We ran r2SCAN+D3(BJ) on Pd<sub>3</sub>TaTeSe<sub>7</sub> (Pm) (-2.4% [001] uniaxial strain) (remark: doubtful) and found that its first-shell Pd bond distance (max.) is 3.193 Å.